- rhombohedral (NO)(PF6) (R3): r²SCAN+rVV10 volumetric mass density 2.81 g/cm^3, cohesive energy per atom 3.96 eV per atom
- triclinic ordered La2NiZr0.5Ti0.5O6 (P-1): r²SCAN+U magnetization M 0.0 μB per atom
- Pt2CuSn2 (P-3m1): r²SCAN+rVV10, from the Fermi surface average unscreened plasma frequency 5.15 eV
- triclinic Mg6ZnBe5Si6O24 (P1): DFT (r2SCAN) r2SCAN full-QHA average linear CTE at 300 K 2.2 ×10⁻⁶ K⁻¹, percentage of the positive CTE contribution offset by negative-Grüneisen modes at 300 K (r2SCAN) 38 %, thermoelastic relaxation strength at 300 K (r2SCAN) 0.71 parts per thousand
- cubic KMoO3 (Pm-3m), compare: mixture: DFT (PBEsol) volume calculated with the PBEsol functional 11.91 A^3/atom, E_f (PBEsol) -2.134 eV per atom, maximum atomic moment m_max at the PBEsol level 0.00 μB
- hexagonal ScTi3 (P63/mmc): DFT (r2SCAN) volume per atom 19 A^3/atom
- hexagonal MoCrC2 (P-6m2): DFT (r2SCAN) volume per atom 9 A^3/atom
- triclinic Ti4O7 (P1): r²SCAN+U computed minimum vertical gap between the valence and conduction bands 0.73 eV
- trigonal AgCu5O3 (P-3m1): r²SCANh computed minimum vertical gap between the valence and conduction bands 1.43 eV, volumetric mass density 6.40 g/cm^3, decomposition energy (negative if stable) 61 meV atom⁻¹
- Ag2Mg5Cd3I18 (P1), (10-1) surface: r²SCAN+rVV10 E_surf 0.2 J/m^2
- Zn2CoMn9N12 (P-3m1): DFT (r2SCAN) volume per atom 9 A^3/atom
- tetragonal CsFe2GeAs (I4mm): DFT (r2SCAN) magnetization M 0.0 μB per atom
- (211) tetragonal LiNbGa2 surface (P4/mmm): DFT (PBEsol) E_surf 1.7 J/m^2
- Sc5Zr3N8 (R-3m): r²SCAN with the coupling to phonons r2SCAN electronic specific heat coefficient γ, including any spin-orbit correction 10.08 mJ/(mol K²)
- hexagonal Ca3CoN3 (P63/m), start: r²SCAN: G₀W₀@r²SCAN QP gap Eg from r2SCAN-based G0W0 1.55 eV, smallest same-spin direct gap from G0W0 on top of r²SCAN 1.64 eV, spin splitting of the conduction band edge (r2SCAN+G0W0) 0.00 eV, VBM spin splitting from G0W0 with an r2SCAN starting point 0.00 eV
- monoclinic Rb2NaBiF6 (P21/c), element: F: r²SCAN, harmonic min. optical phonon freq. at Γ (DFT-r2SCAN, neg. if imag.) 37 cm⁻¹, highest optical phonon frequency at the Gamma point calculated with r2SCAN without LO/TO splitting 460 cm⁻¹, min. cell-doubling phonon freq. (r2SCAN, imaginary as negative) 14 cm⁻¹, wavenumber of the largest imaginary mode at the r²SCAN level (written as negative, 0 if absent) 0 cm⁻¹, maximum phonon frequency (r2SCAN) 461 cm⁻¹, mean phonon wavenumber at the r²SCAN level 163 cm⁻¹
- GaTaN2 (R3m): hybrid DFT (HSE06) heat of formation -0.6 eV per atom
- ThNb3O6 (P6322): r²SCAN, with independent particles extinction coefficient k of the film at 365 nm 1.83, refractive index n of the film at 365 nm 2.99
- monoclinic Tl2AgVO4 (C2/c), temperature: 300: Boltzmann equation in PET-MAD, on a structure that the potential relaxed and DFT didn't MLIP-BTE average phonon linewidth normalized by frequency at 300 K 11.15 %
- tetragonal TiTaC2 (P42/mmc): DFT (r2SCAN) magnetization M 0.0 μB per atom
- orthorhombic HfWRe2N6 (Amm2): hybrid DFT (HSE06) computed bandgap 0.4 eV
- triclinic (C2H6)(CH4)(HCl)2(PCl2F) (P1), (110)-oriented surface: r²SCAN+rVV10 E_surf 0.1 J/m^2
- orthorhombic Si2B2O7 (Pmn21): hybrid DFT (HSE06) volume per atom 11 A^3/atom
- rock-salt NdTe: DFT (PBEsol) PBEsol bandgap without the f bands for the valence state in the Hubbard-I approximation 0.0 eV